Calculated properties

* MgBa2B2S6 (100) surface [C2/m], 14.9-Å-thick slab: HISS+SOC ionization energy 5.22 eV
* LiN3 (11-20) surface [R-3m], 9.7-Å-thick slab: PBEsol+D3(BJ) ionization energy 5.95 eV
* TiZr2S3Se3, Sn_Zr (next to 3 S and 3 Se) in a sheet, 1 of 6 replaced: HISS ionization energy 6.70 eV
* ordered Mg0.2Zn0.8Se0.8Te0.2 (010) surface [Imm2], 8.2-Å-thick slab: DFT-LDA ionization energy 5.61 eV
* ordered Cd0.2Hg0.8Se0.2Te0.8 (010) surface [Imm2], 4.6-Å-thick slab: TM ionization energy 5.13 eV
* In2Te (0001) surface [P-3m1], 5.5-Å-thick slab: GGA-PBEsol ionization energy 4.42 eV
* wolframite-type NbGaO4 (001) surface, 7.4-Å-thick slab: TM ionization energy 6.74 eV
* TaGaO4 (100) surface [Pna2_1], 8.4-Å-thick slab: HSE06 hybrid DFT ionization energy 8.24 eV